First-principles data

CCSD(T)//ωB97X-D3(BJ) gives gaseous SiHCl2Br (name: bromodichlorosilane) a vertical ionization energy of 11.30 eV and an adiabatic ionization energy of 10.85 eV.